Crystal  Symmetry  System  Functional  Remark  ΔE relative to the P3m1 ordered structure (20% unlike pairs) [meV per atom]
ordered HgS₀.₅Se₀.₂₅Te₀.₂₅  P3m1, #156  P3m1 configuration, 10% heteroatomic pairs  PBE  -  0.113
InGa₂BP₄  P3m1, #156  P3m1 configuration, 30% heteroatomic pairs  GFN1-xTB (tight binding)  -  -17.85
Y₂LuScO₆  P3m1, #156  P3m1 configuration, 40% heteroatomic pairs  SevenNet-l3i5 (machine-learned potential)  -  -4.579
ordered In₀.₅Ga₀.₂₅Al₀.₂₅N  P3m1, #156  P3m1 configuration, 10% heteroatomic pairs  PET-OMAD-S (machine-learned potential)  -  1.189
MnZn₄S₅  P3m1, #156  P3m1 configuration, 10% heteroatomic pairs  SevenNet-0 (machine-learned potential)  -  4.287
Ge₂BiAsTe₅  P3m1, #156  P3m1 configuration, 40% heteroatomic pairs  MACE-MPA-0 (machine-learned potential)  doubtful: it includes the strain energy of another functional's geometry  0.004
SnSSe  P3m1, #156  P3m1 configuration, 10% heteroatomic pairs  LDA  doubtful: it includes the strain energy of another functional's geometry  -0.061
ScGaAl2N4  P3m1  P3m1 order with 30% unlike pairs  AM05  -  4.654
Ge₂SbInTe₅  P3m1, #156  P3m1 configuration, 30% heteroatomic pairs  r2SCAN  doubtful: it includes the strain energy of another functional's geometry  1.855
Zr2SeTe3  P-6m2  P3m1 order with 15% unlike pairs  LDA  doubtful: it includes the strain energy of another functional's geometry  12.87
Cd₂HgZn₃Te₆  P3m1, #156  P3m1 configuration, 40% heteroatomic pairs  Stillinger-Weber (force field)  -  0.009
ordered WSe₀.₅Te₁.₅  P-3m1, #164  P-3m1 configuration, 5% heteroatomic pairs  r²SCAN+rVV10  -  1.437